## free-standing (111) slab of polar orthorhombic (Pca21) HfO2 with 6 cation layers, polar axis c, with 1 × (OH⁻ added on the positive face and H⁺ added on the negative face), doped with 1 La for Hf and 1 interstitial H per 45 Å² cell, dopants in the outermost cation layer at the polarization's positive face
r2SCAN+rVV10 results
remark: not checked against measurements; includes a lasting rearrangement of the host
mean effective coordination number of La: 6.0
mean bond length of La: 2.425 Å
mean Bader charge of La: 2.19 e
shortest distance from La to H: 4.10 Å
mean change in the bond vectors far from the dopants: 0.00 Å

## unsupported (101) nanosheet comprising 6 cationic layers of t-ZrO2 (P42/nmc), indexed on a 3.6 × 3.6 × 5.2 Å cell, with 2 H2O taken up on each face, doped with 2 La for Zr and 1 O vacancy per 45 Å² cell, dopants in the second cation layer
r2SCAN+rVV10 results
remark: not checked against measurements; includes a lasting rearrangement of the host
mean effective coordination number of La: 7.7
mean bond length of La: 2.439 Å
mean Bader charge of La: 2.14 e
shortest distance from La to La: 3.60 Å
shortest distance from La to O vacancy: 3.98 Å
mean change in the bond vectors far from the dopants: 0.02 Å